| Compound | Space group | Case | Method | Result | experiment |
|---|---|---|---|---|---|
| NbBS | P-3m1 | - | r2SCAN+rVV10 | density 5.33 g/cm³; energy above competing phases -25 meV/atom; cohesive energy 6.44 eV/atom; states at Fermi level 0.20 per eV per atom | - |
| CaMnF4 | I41/amd | - | r2SCAN | density 3.81 g/cm³; energy above competing phases 30 meV/atom; cohesive energy 5.01 eV/atom | - |
| potassium tribromide | P4/mmm | - | r2SCAN | density 2.99 g/cm³; energy above competing phases 47 meV/atom; cohesive energy 2.20 eV/atom | - |
| CsBaBr2Cl | Pnma | - | PBE | density 3.68 g/cm³; energy above competing phases 18 meV/atom; cohesive energy 3.54 eV/atom | - |
| CsRbNb2O6 | P-1 | - | r2SCAN | density 4.70 g/cm³; cohesive energy 5.85 eV/atom | - |
| Li2NiFeO4 | P2/m | - | HSE06 | density 4.59 g/cm³ | - |
| mercuric fluoride | Pnma | - | r2SCAN+rVV10 | density 10.40 g/cm³; energy above competing phases -231 meV/atom; cohesive energy 2.50 eV/atom | HgF2 (Fm-3m): cohesive energy 2.25 eV per atom (heats of formation) |
| Mn2Ni2Be | P4/mmm | - | r2SCAN+rVV10 | density 7.22 g/cm³; energy above competing phases 31 meV/atom; cohesive energy 4.40 eV/atom; states at Fermi level 0.39 per eV per atom | - |
| PdBi | Cmc21 | - | r2SCAN | density 12.21 g/cm³; energy above competing phases 42 meV/atom; cohesive energy 3.45 eV/atom; states at Fermi level 0.41 per eV per atom | PdBi (sobolevskite, P63/mmc): density 11.88 g/cm³ (X-ray density) |
| CaHfF6 | Fm-3m | - | r2SCAN | density 3.60 g/cm³; energy above competing phases 27 meV/atom; cohesive energy 5.86 eV/atom | - |
| MnGeTe3 | Cc | - | r2SCAN | density 5.12 g/cm³; energy above competing phases 61 meV/atom; cohesive energy 2.99 eV/atom | - |
| CaSn3Se4 | Pm-3m | - | r2SCAN+rVV10 | density 5.53 g/cm³; energy above competing phases 28 meV/atom; cohesive energy 3.82 eV/atom; states at Fermi level 0.01 per eV per atom | - |
| Au5S2Br | Cmme | - | r2SCAN+rVV10 | density 9.63 g/cm³; energy above competing phases 11 meV/atom; cohesive energy 3.40 eV/atom | - |
| NaFeGe2O6 | C2/c | - | r2SCAN+U | density 4.52 g/cm³; energy above competing phases -13 meV/atom | - |
| Mg2Cr3MoO8 | R-3m | - | r2SCAN | density 4.75 g/cm³; cohesive energy 5.50 eV/atom | - |
| KLiBeTe2 | I-4m2 | - | r2SCAN+rVV10 | density 3.99 g/cm³; energy above competing phases 49 meV/atom; cohesive energy 3.18 eV/atom | - |
| BaNi2Si2 | Cmcm | - | r2SCAN+rVV10 | density 5.31 g/cm³; energy above competing phases -29 meV/atom; cohesive energy 4.93 eV/atom; states at Fermi level 0.31 per eV per atom | - |
| UHfTc2 | Fm-3m | - | PBE | density 13.85 g/cm³; energy above competing phases 87 meV/atom; cohesive energy 6.80 eV/atom; states at Fermi level 2.36 per eV per atom | - |
| MgMnO3 | Pnma | - | PBE | density 4.54 g/cm³; energy above competing phases 60 meV/atom; cohesive energy 5.03 eV/atom | - |
| CsFeMoBr6 | C2 | - | r2SCAN+U | density 4.28 g/cm³; energy above competing phases 142 meV/atom | - |
| tetragonal LaPt2Ge2 | - | NSP calculation | r2SCAN | density 11.50 g/cm³; cohesive energy 5.64 eV/atom; states at Fermi level 0.531 per eV per atom | - |
| strontium diazenide | I4/mmm | - | r2SCAN | density 4.15 g/cm³; energy above competing phases -185 meV/atom; cohesive energy 4.44 eV/atom; states at Fermi level 0.04 per eV per atom | - |
| strontium disilicide | P-3m1 | - | PBE | density 3.37 g/cm³; energy above competing phases 4 meV/atom; cohesive energy 3.94 eV/atom; states at Fermi level 0.205 per eV per atom | SrSi2 (phase not stated): density 3.35 g/cm³ (cubic) |
| Cs3CuF6 | C2/m | - | PBE | density 4.44 g/cm³; energy above competing phases -50 meV/atom; cohesive energy 3.54 eV/atom | - |
| manganese oxyhydroxide | Cm | - | PBEsol | density 4.06 g/cm³ | MnO(OH) (manganite, P21/c): density 4.33 g/cm³ (given as specific gravity) |
| rubidium chromate | P-3m1 | - | r2SCAN | density 3.50 g/cm³; cohesive energy 4.45 eV/atom | Rb2CrO4 (orthorhombic, Pnma): density 3.518 g/cm³ |
| Rb3AgI4 | P-421c | - | r2SCAN+rVV10 | density 4.53 g/cm³; energy above competing phases 27 meV/atom; cohesive energy 2.77 eV/atom | - |
| Rh2TiSn | Fm-3m | - | r2SCAN | density 9.85 g/cm³; energy above competing phases 16 meV/atom; cohesive energy 5.41 eV/atom; states at Fermi level 0.99 per eV per atom | - |
| delafossite AgLuO2 | R-3m | - | r2SCAN | density 8.31 g/cm³; energy above competing phases -4 meV/atom | - |
| BaHgF4 | I4/mcm | - | r2SCAN | density 6.42 g/cm³; energy above competing phases 26 meV/atom; cohesive energy 3.88 eV/atom | - |
| trigonal platinum dibismuthide | P31m | - | r2SCAN+rVV10 | density 13.05 g/cm³; energy above competing phases 51 meV/atom; cohesive energy 3.96 eV/atom; states at Fermi level 0.30 per eV per atom | PtBi2 (pyrite, Pa-3): density 13.526 g/cm³ (298 K) |
| Th2P2Te | P-3m1 | - | r2SCAN+rVV10 | density 7.43 g/cm³; energy above competing phases 138 meV/atom; cohesive energy 5.90 eV/atom | - |